[DFT-r2SCAN] FeRuTi6 [I4/mmm]: ħω_p = 2.87 eV, RMS Fermi velocity = 2.20 ×10⁵ m/s, ρλ = 14.8 ×10⁻¹⁶ Ω m², minimum unscreened plasma frequency = 2.64 eV, maximum Drude plasma frequency = 2.98 eV, product of resistivity and electron mean free path along the most favourable axis = 13.4 ×10⁻¹⁶ Ω m²
[DFT-r2SCAN] B4Fe3Sc [Cmcm]: ħω_p = 2.19 eV, RMS Fermi velocity = 2.35 ×10⁵ m/s, ρλ = 25.9 ×10⁻¹⁶ Ω m², minimum unscreened plasma frequency = 1.40 eV, maximum Drude plasma frequency = 2.85 eV, product of resistivity and electron mean free path along the most favourable axis = 18.1 ×10⁻¹⁶ Ω m²
[DFT-r2SCAN] Au3Ca2Ge2 [C2/m]: ħω_p = 3.50 eV, RMS Fermi velocity = 5.66 ×10⁵ m/s, ρλ = 24.8 ×10⁻¹⁶ Ω m², minimum unscreened plasma frequency = 2.71 eV, maximum Drude plasma frequency = 4.01 eV, product of resistivity and electron mean free path along the most favourable axis = 19.3 ×10⁻¹⁶ Ω m²
[DFT-r2SCAN] Ge2S3Sc6Se [C2/m]: ħω_p = 3.74 eV, RMS Fermi velocity = 5.90 ×10⁵ m/s, ρλ = 21.5 ×10⁻¹⁶ Ω m², minimum unscreened plasma frequency = 3.34 eV, maximum Drude plasma frequency = 3.94 eV, product of resistivity and electron mean free path along the most favourable axis = 19.0 ×10⁻¹⁶ Ω m²
[DFT-r2SCAN] Al2Mo3V3 [R32]: ħω_p = 2.37 eV, RMS Fermi velocity = 2.25 ×10⁵ m/s, ρλ = 21.4 ×10⁻¹⁶ Ω m², minimum unscreened plasma frequency = 2.37 eV, maximum Drude plasma frequency = 2.39 eV, product of resistivity and electron mean free path along the most favourable axis = 20.6 ×10⁻¹⁶ Ω m²
[DFT-r2SCAN] Ir2Lu5 [C2/c]: ħω_p = 1.87 eV, RMS Fermi velocity = 2.06 ×10⁵ m/s, ρλ = 32.0 ×10⁻¹⁶ Ω m², minimum unscreened plasma frequency = 1.52 eV, maximum Drude plasma frequency = 2.10 eV, product of resistivity and electron mean free path along the most favourable axis = 27.5 ×10⁻¹⁶ Ω m²
[r2SCAN+rVV10] Ba6Pd2As [C2/m]: ħω_p = 1.47 eV, RMS Fermi velocity = 2.94 ×10⁵ m/s, ρλ = 70.7 ×10⁻¹⁶ Ω m², minimum unscreened plasma frequency = 1.24 eV, maximum Drude plasma frequency = 1.65 eV, product of resistivity and electron mean free path along the most favourable axis = 56.7 ×10⁻¹⁶ Ω m²
[DFT-r2SCAN] BaInIrO6 [P312]: ħω_p = 0.78 eV, RMS Fermi velocity = 0.81 ×10⁵ m/s, ρλ = 71.6 ×10⁻¹⁶ Ω m², minimum unscreened plasma frequency = 0.64 eV, maximum Drude plasma frequency = 0.85 eV, product of resistivity and electron mean free path along the most favourable axis = 64.8 ×10⁻¹⁶ Ω m²
[r2SCAN+rVV10] Ba2LaS3 [P-3m1]: ħω_p = 2.86 eV, RMS Fermi velocity = 5.73 ×10⁵ m/s, ρλ = 35.0 ×10⁻¹⁶ Ω m², minimum unscreened plasma frequency = 1.55 eV, maximum Drude plasma frequency = 3.33 eV, product of resistivity and electron mean free path along the most favourable axis = 26.1 ×10⁻¹⁶ Ω m²
[DFT-r2SCAN] Al5MgNi [P4/mmm]: ħω_p = 6.33 eV, RMS Fermi velocity = 8.95 ×10⁵ m/s, ρλ = 11.5 ×10⁻¹⁶ Ω m², minimum unscreened plasma frequency = 5.85 eV, maximum Drude plasma frequency = 6.56 eV, product of resistivity and electron mean free path along the most favourable axis = 10.9 ×10⁻¹⁶ Ω m²
[DFT-r2SCAN] Fe2RuRh9 [P4/mmm]: ħω_p = 4.69 eV, RMS Fermi velocity = 3.47 ×10⁵ m/s, ρλ = 8.40 ×10⁻¹⁶ Ω m², minimum unscreened plasma frequency = 3.25 eV, maximum Drude plasma frequency = 5.26 eV, product of resistivity and electron mean free path along the most favourable axis = 6.72 ×10⁻¹⁶ Ω m²
[DFT-r2SCAN] Cu4P2Sr [P42/mnm]: ħω_p = 3.04 eV, RMS Fermi velocity = 5.37 ×10⁵ m/s, ρλ = 30.9 ×10⁻¹⁶ Ω m², minimum unscreened plasma frequency = 2.53 eV, maximum Drude plasma frequency = 3.87 eV, product of resistivity and electron mean free path along the most favourable axis = 19.1 ×10⁻¹⁶ Ω m²
[DFT-r2SCAN] As4Co6In [P-6m2]: ħω_p = 1.56 eV, RMS Fermi velocity = 1.49 ×10⁵ m/s, ρλ = 33.0 ×10⁻¹⁶ Ω m², minimum unscreened plasma frequency = 1.44 eV, maximum Drude plasma frequency = 1.62 eV, product of resistivity and electron mean free path along the most favourable axis = 30.9 ×10⁻¹⁶ Ω m²
[r2SCAN+U+rVV10] Ag4Cl6FMn [F-43m]: ħω_p = 0.66 eV, RMS Fermi velocity = 1.06 ×10⁵ m/s, ρλ = 142 ×10⁻¹⁶ Ω m², transport spin polarisation = 100 %
[DFT-r2SCAN] AlC2Hf4Sn [P-6m2]: ħω_p = 4.25 eV, RMS Fermi velocity = 6.42 ×10⁵ m/s, ρλ = 18.1 ×10⁻¹⁶ Ω m², minimum unscreened plasma frequency = 3.14 eV, maximum Drude plasma frequency = 4.71 eV, product of resistivity and electron mean free path along the most favourable axis = 15.3 ×10⁻¹⁶ Ω m²
[DFT-r2SCAN] InPd14Y [P4/mmm]: ħω_p = 3.78 eV, RMS Fermi velocity = 3.11 ×10⁵ m/s, ρλ = 12.5 ×10⁻¹⁶ Ω m², minimum unscreened plasma frequency = 3.32 eV, maximum Drude plasma frequency = 4.00 eV, product of resistivity and electron mean free path along the most favourable axis = 11.4 ×10⁻¹⁶ Ω m²
[DFT-r2SCAN] Mn3Au7 [C2/m]: ħω_p = 4.47 eV, RMS Fermi velocity = 5.87 ×10⁵ m/s, ρλ = 15.5 ×10⁻¹⁶ Ω m², minimum unscreened plasma frequency = 3.82 eV, maximum Drude plasma frequency = 4.76 eV, product of resistivity and electron mean free path along the most favourable axis = 13.8 ×10⁻¹⁶ Ω m²
[DFT-r2SCAN] TiNiZn [P-62m]: ħω_p = 2.99 eV, RMS Fermi velocity = 2.50 ×10⁵ m/s, ρλ = 15.7 ×10⁻¹⁶ Ω m², minimum unscreened plasma frequency = 2.19 eV, maximum Drude plasma frequency = 4.15 eV, product of resistivity and electron mean free path along the most favourable axis = 9.15 ×10⁻¹⁶ Ω m²
[DFT-r2SCAN] Ba2Ga3In4Zn [P-4m2]: ħω_p = 3.95 eV, RMS Fermi velocity = 7.41 ×10⁵ m/s, ρλ = 25.1 ×10⁻¹⁶ Ω m², minimum unscreened plasma frequency = 2.64 eV, maximum Drude plasma frequency = 4.46 eV, product of resistivity and electron mean free path along the most favourable axis = 20.3 ×10⁻¹⁶ Ω m²
[DFT-r2SCAN] C4Cr4La [I4/m]: ħω_p = 1.78 eV, RMS Fermi velocity = 1.82 ×10⁵ m/s, ρλ = 30.3 ×10⁻¹⁶ Ω m², minimum unscreened plasma frequency = 1.65 eV, maximum Drude plasma frequency = 2.01 eV, product of resistivity and electron mean free path along the most favourable axis = 23.2 ×10⁻¹⁶ Ω m²
[r2SCAN+rVV10] Ba6Te5 [C2/m]: ħω_p = 1.62 eV, RMS Fermi velocity = 3.19 ×10⁵ m/s, ρλ = 63.4 ×10⁻¹⁶ Ω m², minimum unscreened plasma frequency = 1.44 eV, maximum Drude plasma frequency = 1.86 eV, product of resistivity and electron mean free path along the most favourable axis = 47.3 ×10⁻¹⁶ Ω m²
[DFT-r2SCAN] GaLa2Pd6Si [Pmmn]: ħω_p = 3.15 eV, RMS Fermi velocity = 3.89 ×10⁵ m/s, ρλ = 20.6 ×10⁻¹⁶ Ω m², minimum unscreened plasma frequency = 2.85 eV, maximum Drude plasma frequency = 3.54 eV, product of resistivity and electron mean free path along the most favourable axis = 17.2 ×10⁻¹⁶ Ω m²
[DFT-r2SCAN] GaIr2Mg2 [Immm]: ħω_p = 4.39 eV, RMS Fermi velocity = 6.20 ×10⁵ m/s, ρλ = 17.4 ×10⁻¹⁶ Ω m², minimum unscreened plasma frequency = 3.11 eV, maximum Drude plasma frequency = 5.54 eV, product of resistivity and electron mean free path along the most favourable axis = 13.3 ×10⁻¹⁶ Ω m²
[DFT-r2SCAN] Au2InSr2 [P4/mbm]: ħω_p = 4.40 eV, RMS Fermi velocity = 5.60 ×10⁵ m/s, ρλ = 16.2 ×10⁻¹⁶ Ω m², minimum unscreened plasma frequency = 4.14 eV, maximum Drude plasma frequency = 4.53 eV, product of resistivity and electron mean free path along the most favourable axis = 15.4 ×10⁻¹⁶ Ω m²